Within r²SCAN+rVV10, Sb-doped monoclinic ZrO2 (P21/c) with Sb on 12.5% of cation sites and charge-compensating vacancies on 3.12% of O sites (σ = 0, single SQS configuration, Zr28Sb4O62) is found to have a Z*(Sb), mean of 4.24 e, a Z*(Zr), mean of 5.37 e and a Z*(O), mean of -2.70 e.